DFT results

At the transition-state theory with Eckart tunneling on PBE0-D3(BJ)//ωB97X-D3(BJ) level, the gas-phase silylation TiCpCl3 + SiH4 → Ti(SiH3)Cl3 + CpH (remark: not checked against measurements) shows a log10 of the bimolecular rate constant in cm³/(molecule·s) at 100 °C (high-pressure limit) of -47.8, a log10 of the bimolecular rate constant in cm³/(molecule·s) at 200 °C (high-pressure limit) of -40.7, a log10 of the bimolecular rate constant in cm³/(molecule·s) at 300 °C (high-pressure limit) of -35.9 and a log10 of the bimolecular rate constant in cm³/(molecule·s) at 400 °C (high-pressure limit) of -32.6.
At the transition-state theory with Eckart tunneling on ωB97M-V//ωB97X-D3(BJ) level, the gas-phase oxidative addition IrCl3 + HCl → IrHCl4 (remark: this method missed its lab check on rates; may be far slower at low pressure; strong spin-orbit coupling is left out) shows a log10 of the bimolecular rate constant in cm³/(molecule·s) at 100 °C (high-pressure limit) of -16.0, a log10 of the bimolecular rate constant in cm³/(molecule·s) at 200 °C (high-pressure limit) of -15.4, a log10 of the bimolecular rate constant in cm³/(molecule·s) at 300 °C (high-pressure limit) of -15.0 and a log10 of the bimolecular rate constant in cm³/(molecule·s) at 400 °C (high-pressure limit) of -14.7.
According to transition-state theory with Eckart tunneling on PW6B95-D3(BJ)//ωB97X-D3(BJ), the gas-phase reaction NH3 + SiCl(OSiH3)3 → HCl + Si(NH2)(OSiH3)3 (second reactant: a molecular model of a chloride; surface modeled: silica) (remark: not checked against measurements) has a log10 of the bimolecular rate constant in cm³/(molecule·s) at 100 °C (high-pressure limit) of -20.4, a log10 of the bimolecular rate constant in cm³/(molecule·s) at 200 °C (high-pressure limit) of -19.2, a log10 of the bimolecular rate constant in cm³/(molecule·s) at 300 °C (high-pressure limit) of -18.4 and a log10 of the bimolecular rate constant in cm³/(molecule·s) at 400 °C (high-pressure limit) of -17.7.
At the transition-state theory with Eckart tunneling on PW6B95-D3(BJ)//ωB97X-D3(BJ) level, the gas-phase reaction CH3CH2SH + Si(NH2)4 → NH3 + Si(NH2)3(SCH2CH3) (second reactant: a molecular model of an amino group; surface modeled: silicon nitride) (remark: not checked against measurements; part of the path wasn't followed, so the barrier may be higher) shows a log10 of the bimolecular rate constant in cm³/(molecule·s) at 100 °C (high-pressure limit) of -26.0, a log10 of the bimolecular rate constant in cm³/(molecule·s) at 200 °C (high-pressure limit) of -23.7, a log10 of the bimolecular rate constant in cm³/(molecule·s) at 300 °C (high-pressure limit) of -22.2 and a log10 of the bimolecular rate constant in cm³/(molecule·s) at 400 °C (high-pressure limit) of -21.1.
At the transition-state theory with Eckart tunneling on PW6B95-D3(BJ)//ωB97X-D3(BJ) level, the gas-phase ligand-exchange reaction SiH₃N(CH₃)₂ + SiH₂I₂ → SiH₃I + SiH₂IN(CH₃)₂ (remark: not checked against measurements) shows a log10 of the bimolecular rate constant in cm³/(molecule·s) at 100 °C (high-pressure limit) of -22.6, a log10 of the bimolecular rate constant in cm³/(molecule·s) at 200 °C (high-pressure limit) of -21.2, a log10 of the bimolecular rate constant in cm³/(molecule·s) at 300 °C (high-pressure limit) of -20.3 and a log10 of the bimolecular rate constant in cm³/(molecule·s) at 400 °C (high-pressure limit) of -19.6.
According to transition-state theory with Eckart tunneling on r²SCAN-D4//ωB97X-D3(BJ), the gas-phase ligand exchange Ru(CH3)Cp(CO)2 + BH3 → RuHCp(CO)2 + BH2CH3 (remark: not checked against measurements) has a log10 of the bimolecular rate constant in cm³/(molecule·s) at 100 °C (high-pressure limit) of -24.4, a log10 of the bimolecular rate constant in cm³/(molecule·s) at 200 °C (high-pressure limit) of -22.1, a log10 of the bimolecular rate constant in cm³/(molecule·s) at 300 °C (high-pressure limit) of -20.6 and a log10 of the bimolecular rate constant in cm³/(molecule·s) at 400 °C (high-pressure limit) of -19.5.
According to transition-state theory with Eckart tunneling on ωB97M-V//ωB97X-D3(BJ), the gas-phase ligand-exchange reaction RhCl(PF₃)₂ + Zn(C₂H₅)₂ → Rh(C₂H₅)(PF₃)₂ + Zn(C₂H₅)Cl (remark: not checked against measurements; overstated, as the saddle lies below the reactants) has a log10 of the bimolecular rate constant in cm³/(molecule·s) at 100 °C (high-pressure limit) of -9.6, a log10 of the bimolecular rate constant in cm³/(molecule·s) at 200 °C (high-pressure limit) of -9.8, a log10 of the bimolecular rate constant in cm³/(molecule·s) at 300 °C (high-pressure limit) of -10.7 and a log10 of the bimolecular rate constant in cm³/(molecule·s) at 400 °C (high-pressure limit) of -11.6.
According to transition-state theory with Eckart tunneling on PW6B95-D3(BJ)//ωB97X-D3(BJ), the gas-phase reaction Si(CH3)3(N(CH3)2) + Si(OOH)(OSiH3)3 → Si(CH3)3(OOSi(OSiH3)3) + HN(CH3)2 (second reactant: a molecular model of a hydroperoxide; surface modeled: silica) (remark: not checked against measurements; part of the path wasn't followed, so the barrier may be higher; overstated, as the saddle lies below the reactants) has a log10 of the bimolecular rate constant in cm³/(molecule·s) at 100 °C (high-pressure limit) of -17.8, a log10 of the bimolecular rate constant in cm³/(molecule·s) at 200 °C (high-pressure limit) of -17.9, a log10 of the bimolecular rate constant in cm³/(molecule·s) at 300 °C (high-pressure limit) of -18.0 and a log10 of the bimolecular rate constant in cm³/(molecule·s) at 400 °C (high-pressure limit) of -18.0.
According to transition-state theory with Eckart tunneling on r²SCAN-D4//ωB97X-D3(BJ), the gas-phase reaction HfCl4 + Si(NH2)(OSiH3)3 → Hf(NH2)Cl3 + SiCl(OSiH3)3 (second reactant: a molecular model of an amino group on oxide; surface modeled: silicon oxynitride) (remark: not checked against measurements; the pair has a much lower bound form, so the molecule may stay on the site instead; another of the model's groups binds in the highest saddle, which may lie too low; overstated, as the saddle lies below the reactants) has a log10 of the bimolecular rate constant in cm³/(molecule·s) at 100 °C (high-pressure limit) of -20.0, a log10 of the bimolecular rate constant in cm³/(molecule·s) at 200 °C (high-pressure limit) of -19.5, a log10 of the bimolecular rate constant in cm³/(molecule·s) at 300 °C (high-pressure limit) of -19.2 and a log10 of the bimolecular rate constant in cm³/(molecule·s) at 400 °C (high-pressure limit) of -18.9.
At the transition-state theory with Eckart tunneling on PW6B95-D3(BJ)//ωB97X-D3(BJ) level, the gas-phase ligand exchange Si(CH3)3(N(CH3)2) + Si2H6 → SiH(CH3)3 + CH3N(CH3)SiH2SiH3 (remark: not checked against measurements) shows a log10 of the bimolecular rate constant in cm³/(molecule·s) at 100 °C (high-pressure limit) of -32.2, a log10 of the bimolecular rate constant in cm³/(molecule·s) at 200 °C (high-pressure limit) of -28.7, a log10 of the bimolecular rate constant in cm³/(molecule·s) at 300 °C (high-pressure limit) of -26.4 and a log10 of the bimolecular rate constant in cm³/(molecule·s) at 400 °C (high-pressure limit) of -24.8.
At the transition-state theory with Eckart tunneling on PBE0-D3(BJ)//ωB97X-D3(BJ) level, the gas-phase reaction WCl5 + SiF(OH)(OSiH3)2 → W(OSiF(OSiH3)2)Cl4 + HCl (second reactant: a molecular model of a silanol beside a fluoride; surface modeled: silica) (remark: not checked against measurements; overstated, as the saddle lies below the reactants; strong spin-orbit coupling is left out) shows a log10 of the bimolecular rate constant in cm³/(molecule·s) at 100 °C (high-pressure limit) of -15.9, a log10 of the bimolecular rate constant in cm³/(molecule·s) at 200 °C (high-pressure limit) of -16.1, a log10 of the bimolecular rate constant in cm³/(molecule·s) at 300 °C (high-pressure limit) of -16.1 and a log10 of the bimolecular rate constant in cm³/(molecule·s) at 400 °C (high-pressure limit) of -16.2.
According to transition-state theory with Eckart tunneling on PBE0-D3(BJ)//ωB97X-D3(BJ), the gas-phase oxygen transfer MoO2F2 + CO → MoOF2 + CO2 (remark: the same calculation in ωB97M-V missed its lab check on rates; needs a change of spin, so may be far slower) has a log10 k_HPL (singlet pathway, T = 100 °C, k in cm³/molecule/s) of -26.9, a log10 k_HPL (singlet pathway, T = 200 °C, k in cm³/molecule/s) of -24.0, a log10 k_HPL (singlet pathway, T = 300 °C, k in cm³/molecule/s) of -22.1 and a log10 k_HPL (singlet pathway, T = 400 °C, k in cm³/molecule/s) of -20.8.
At the transition-state theory with Eckart tunneling on r²SCAN-D4//ωB97X-D3(BJ) level, the gas-phase ligand-exchange reaction SiCl(CH₃)₃ + BH₃ → SiH(CH₃)₃ + BH₂Cl (remark: not checked against measurements) shows a log10 of the bimolecular rate constant in cm³/(molecule·s) at 100 °C (high-pressure limit) of -19.1, a log10 of the bimolecular rate constant in cm³/(molecule·s) at 200 °C (high-pressure limit) of -17.9, a log10 of the bimolecular rate constant in cm³/(molecule·s) at 300 °C (high-pressure limit) of -17.1 and a log10 of the bimolecular rate constant in cm³/(molecule·s) at 400 °C (high-pressure limit) of -16.5.
At the transition-state theory with Eckart tunneling on ωB97M-V//ωB97X-D3(BJ) level, the gas-phase abstraction Ir(MeCp)(chd) + O → Ir(cyclo[C(CH2)CHCHCHCH])(chd) + OH (chd: 1,3-cyclohexadiene) (remark: not checked against measurements; a lower saddle may exist) shows a log10 of the bimolecular rate constant in cm³/(molecule·s) at 100 °C (high-pressure limit) of -13.5, a log10 of the bimolecular rate constant in cm³/(molecule·s) at 200 °C (high-pressure limit) of -13.2, a log10 of the bimolecular rate constant in cm³/(molecule·s) at 300 °C (high-pressure limit) of -13.1 and a log10 of the bimolecular rate constant in cm³/(molecule·s) at 400 °C (high-pressure limit) of -12.9.
At the transition-state theory with Eckart tunneling on PBE0-D3(BJ)//ωB97X-D3(BJ) level, the gas-phase reaction MoH2Cp2 + cyclo[OSiH2OSiH2OSiH2] → MoH(OSiH2OSiH2OSiH3)Cp2 (second reactant: a molecular model of a siloxane ring of three Si; surface modeled: silica) (remark: not checked against measurements; part of the path wasn't followed, so the barrier may be higher) shows a log10 of the bimolecular rate constant in cm³/(molecule·s) at 100 °C (high-pressure limit) of -42.0, a log10 of the bimolecular rate constant in cm³/(molecule·s) at 200 °C (high-pressure limit) of -36.3, a log10 of the bimolecular rate constant in cm³/(molecule·s) at 300 °C (high-pressure limit) of -32.5 and a log10 of the bimolecular rate constant in cm³/(molecule·s) at 400 °C (high-pressure limit) of -29.9.
According to transition-state theory with Eckart tunneling on r²SCAN-D4//ωB97X-D3(BJ), the gas-phase reaction SiCl3(CH2CH2CH3) + HOSiH2OSiH2OH → SiCl2(CH2CH2CH3)(OSiH2OSiH2OH) + HCl (second reactant: a molecular model of a pair of neighbouring silanols; surface modeled: silica) (remark: not checked against measurements; a proton relay through the neighboring OH wasn't searched, and can be far lower; part of the path wasn't followed, so the barrier may be higher) has a log10 of the bimolecular rate constant in cm³/(molecule·s) at 100 °C (high-pressure limit) of -24.2, a log10 of the bimolecular rate constant in cm³/(molecule·s) at 200 °C (high-pressure limit) of -22.6, a log10 of the bimolecular rate constant in cm³/(molecule·s) at 300 °C (high-pressure limit) of -21.6 and a log10 of the bimolecular rate constant in cm³/(molecule·s) at 400 °C (high-pressure limit) of -20.8.